Computed values

Formula	Space group	Theory	Remark	Formation energy [eV/atom]
Na3LiC2O6	Cm	DFT (r2SCAN)	doubtful: the cell isn't fully relaxed	-1.90
thortveitite (Sc2Si2O7)	C2/m, No. 12	PW91	-	-3.34
In2GaAlS6	R3	DFT (PBE)	-	-0.63
MgSc3Ag4	Im-3m	DFT (PBEsol)	doubtful: it includes the strain energy of another functional's geometry	-0.26
Al3 As4 B1	P-43m, No. 215	DFT (PBEsol)	-	-0.20
Ge1 S2 Se2 Si1	P21/m, No. 11	DFT (r2SCAN)	doubtful: it includes the strain energy of another functional's geometry	-0.31
marcasite-type RuAs2	Pnnm, No. 58	PET-MAD-S 1.6 (machine-learned potential)	-	-0.44
Ga2 In1 N9 Sc6	P-31m, No. 162	DFT (LDA)	doubtful: it includes the strain energy of another functional's geometry	-1.63
Hf2 S3 Se3 Zr1	Cm, No. 8	DFT (LDA)	doubtful: it includes the strain energy of another functional's geometry	-1.51
Al5 Co1 Ni2 Pt1 Ru1	Amm2, No. 38	SCAN	doubtful: it includes the strain energy of another functional's geometry	-0.90
Al1 Ga5 Sb6	C222, No. 21	DFT (r2SCAN)	-	-0.23
Cd3 Se2 Te2 Zn1	Amm2, No. 38	DFT (r2SCAN)	-	-0.64